near-interface V_O in a HfO2/SiO2/Si(110) heterostructure, 1.9 Å into the amorphous SiO2 from interface 1, the upper (110) face of Si against SiO2, at a site bonded to 2 Si / HSE06 (remark: one site in one model; one charge is only metastable; a nearby site is lower; a lower state of another sort isn't counted; this method missed its lab check; includes rebonding) / charge transition level above the Si VBM for +1 → 0, at the fixed geometry of the initial charge state: 1.46 eV / E_rel (q: +1 → 0, after the vertical transition): 2.30 eV / mass-weighted atomic displacement on charge capture or emission, ΔQ (+1/0): 16.8 amu^½ Å
Si vacancy defect near the (001) Si/Al2O3 interface, 0.4 Å into the Si from interface 2, the lower (001) face of Si against Al2O3, at a site bonded to 2 O + 2 Si / HSE06 (remark: one site in one model; includes a wider rearrangement of the stack; not converged with the cell's size; this method missed its lab check; includes rebonding) / charge transition level above the Si VBM for -1 → 0, at the fixed geometry of the initial charge state: 0.22 eV / E_rel (q: -1 → 0, after the vertical transition): 0.34 eV / mass-weighted atomic displacement on charge capture or emission, ΔQ (0/-1): 9.1 amu^½ Å